Calculated properties

Compound	Symmetry	System	Method	Calculated band gap [eV]	observed
wurtzite BP	P63mc	-2.4% biaxial strain in the (11-20) plane	GW (G₀W₀@PBE)	1.19	unstrained BP (adamantine, F-43m): band gap = 2.0 eV (300 K)
MgZnSe2	P3m1	-	rSCAN	2.21	-
TaMo$_{2}$CN$_{2}$	P3m1, No. 156	-	DFT-PBEsol	0.00	-
PtBi	P6$_{3}$/mmc, No. 194	using the PtSn cell parameters	DFT-PBEsol	0.00	unstrained PtBi (B8_1, P63/mmc): band gap = 0 eV (a metal, no gap)